Calculated properties

Calculations on Co5 Fe2 [C2/m, #12] with r2SCAN+DMFT at 600 K with a fixed double counting yield a magnetic ions' share of the states at the poorer edge of the gap by DMFT, taken as 0 if there is no gap or a wide band sets it of 0.00 % and a mean lasting moment of the Fe atoms by DMFT of 2.26 μB. With r2SCAN+rVV10, we obtain for ordered Sn₀.₂₅Ge₀.₇₅Te [R3m, #160] a density of 6.10 g/cm³, an energy above competing phases of 38 meV/atom and a cohesive energy of 3.29 eV/atom.